Calculated properties

compound & symmetry & system & functional & remark & result & expt. \\
\hline
B$_4$N$_3$As & Pmm2 & +0.5% equibiaxial strain in (100) & MACE-MPA-0 (machine-learned potential) & - & volume 7.8 Å^3/atom & - \\
YN & P63/mmc & started as wurtzite & B3LYP & - & computed E$_{gap}$ 2.19 eV & YN (Fm-3m): band gap = 1.5 eV \\
Lu$_3$CoO$_6$ (lutetium cobalt oxide) & Cmc2$_1$ & - & PBE+U & - & computed band gap on the k-point mesh, which may exceed the true gap (0 if below 0.1 eV) 1.60 eV & - \\
HfTa$_3$C$_2$N$_2$ & P3m1 & -0.8% strain applied along the [0001] axis & SevenNet-l3i5 (machine-learned potential) & - & volume 11.7 Å^3/atom & - \\
SnGe$_3$Si$_2$N$_8$ & Pm & +1.6% equibiaxial strain in (001) & GGA-PBEsol & doubtful & total energy per atom referenced to zero strain 5.445 meV atom⁻¹ & - \\
Co$_3$Mn$_2$S$_2$ (cobalt manganese sulfide) & R-3m & -3% equibiaxial strain in (0001) & GGA-PBEsol & - & magnetization M 1.02 μB per atom & - \\
La2TiScO6 & P4/mmm & - & GGA-PBEsol & - & electronic DOS g(E$_F$) 0.441 states/eV per atom & - \\
Ga$_4$AlAs$_5$ (gallium aluminum arsenide) & Imm2 & - & GFN1-xTB (tight binding) & - & compression modulus 54 GPa & - \\
8H-zinc monosulfide & P6$_3$mc & -1.5% equibiaxial strain in (10-10) & DFT-LDA & - & electron effective mass 0.16 mₑ & unstrained ZnS (phase not stated): electron mass = 0.28 m_e (at Γ) \\
HfGeSiN$_4$ & Cm & - & GGA-PBEsol & - & computed smallest direct gap 0.363 eV & - \\
alpha-tungstia & P4/ncc & - & PBE0 & - & computed E$_{gap}$ 3.02 eV & WO3 (P21/c): band gap = 2.8 eV (n-type) \\
MnSnN$_2$ (manganese tin nitride) & C2/m & +1.6% equibiaxial strain in (010) & MACE-MPA-0 (machine-learned potential) & - & total energy per atom referenced to zero strain 3.272 meV atom⁻¹; average in-plane normal stress (+ tensile, − compressive) 2.705 GPa & - \\